Calculated properties

Compound, Space group, System, Method, Remark, E_surf [J m⁻²]
Hf2PdSi2, C2/m, "(100) surface, 4.5 Å film", GGA-PBEsol, -, 2.30
(10-10)-oriented D019 WIr3 surface, -, 19.0 Å film, LDA, doubtful: it includes the strain energy of another functional's geometry, 3.89
(100)-oriented LuZnSn2 surface, P4/nmm, 6.4 Å film, GGA-PBEsol, -, 1.06
CdPbO3, R-3, "(0001) surface, 10.0 Å film", LDA, doubtful: it includes the strain energy of another functional's geometry, 0.71
(001)-oriented NbPt2Pd6 surface, C2/m, 17.7 Å film, HISS, doubtful: it includes the strain energy of another functional's geometry, 1.47
(100)-oriented LaPd5Al2 surface, I4/mmm, 6.2 Å film, PET-MAD-S 1.6 (machine-learned potential), -, 1.48
(110)-oriented Rb2LiAlH6 surface, Fm-3m, 8.4 Å film, LDA, doubtful: it includes the strain energy of another functional's geometry, 0.53
(10-10)-oriented Y2Zn6Ge3 surface, P-62m, 19.4 Å film, r2SCAN+rVV10, doubtful: it includes the strain energy of another functional's geometry, 1.36
(110)-oriented C49-TiSi2 surface, -, 10.2 Å film, GGA-PBEsol, -, 2.12
(100)-oriented K2CdGeSe4 surface, I-4, 3.8 Å film, HSE, -, 0.26
(10-10)-oriented Cu5Al surface, P-62m, 15.3 Å film, GGA-PBEsol, -, 1.94
(110)-oriented Zr2TiNbN4 surface, P4mm, 11.1 Å film, HSE, doubtful: it includes the strain energy of another functional's geometry, 1.30
(11-20)-oriented Ag3Cu4 surface, R-3m, 6.8 Å film, MACE-MPA-0 (machine-learned potential), -, 0.94
IrInO4, P21/c, "(001) surface, 7.8 Å film", CHGNet 0.3.0 (machine-learned potential), -, 0.84
(111)-oriented Sc2Ir6B surface, Fm-3m, 18.4 Å film, GGA-PBEsol, -, 2.71
YbIr, Pm-3m, "(110) surface, 11.6 Å film", GGA-PBEsol, -, 1.54
(0001)-oriented MoGe2 surface, P6_222, 9.0 Å film, HSE, doubtful: it includes the strain energy of another functional's geometry, 1.66
(11-20)-oriented CoPdCuSn surface, P3m1, 7.8 Å film, MACE-MPA-0 (machine-learned potential), -, 0.15
(111)-oriented YGa3 surface, Pm-3m, 12.2 Å film, GGA-PBEsol, -, 1.05
(100)-oriented Au6AgIn2 surface, P4_2/mnm, 17.8 Å film, vdW-DF-cx, doubtful: it includes the strain energy of another functional's geometry, 1.45
CdSbO2Cl, P21/m, "(110) surface, 6.6 Å film", r²SCAN, -, 0.42
(001)-oriented PdNi2Sn4 surface, C2/m, 5.1 Å film, PET-OMat-S (machine-learned potential), -, 0.81
(11-20)-oriented AlBNP surface, P3m1, 4.7 Å film, PET-OMat-S+D3(BJ) (machine-learned potential), -, 1.73
(001)-oriented BaMgO2 surface, Pnma, 12.0 Å film, HSE, doubtful: it includes the strain energy of another functional's geometry, 0.85